Calculated properties

At the HISS level, oxygen-vacancy–hydrogen complex near the interface of an amorphous SiO2 film on amorphous InGaZnO4 (d_int = 5.6 Å (in a-SiO2, from interface #2)) (remark: one site in one model; the passivant doesn't stay bonded at the defect; the same calculation in HSE06 missed its lab check) shows a transition level above valence band of amorphous InGaZnO4 (+3/+1) of 2.47 eV.

According to r2SCAN, nitrogen substituting for oxygen near the interface of amorphous Al2O3 on amorphous InGaZnO4 (z = 1.8 Å into a-InGaZnO4 (z = 0 at interface 2), bonding neighbors: 2 In, 2 Zn) (remark: one site in one model; one charge is only metastable; the glass itself may hold the carrier; includes a wider rearrangement of the stack; not converged with the cell's size; an unsure charge correction; the same calculation in HSE06 missed its lab check) has a transition level above valence band of amorphous InGaZnO4 (+4/+3) of 1.76 eV and a transition level above valence band of amorphous InGaZnO4 (+3/+2) of 2.17 eV.

According to HISS, oxygen interstitial close to the amorphous HfO2/amorphous InGaZnO4 interface (1.6 Å from interface 1 on the amorphous InGaZnO4 side, bonds to 1 In, 1 O, 1 Zn in charge state 0 and to 1 Hf, 1 In, 1 Zn in charge state -2) (remark: one site in one model; includes a wider rearrangement of the stack; not converged with the cell's size; the same calculation in HSE06 missed its lab check) has a transition level above valence band of amorphous InGaZnO4 (0/-2) of 2.26 eV.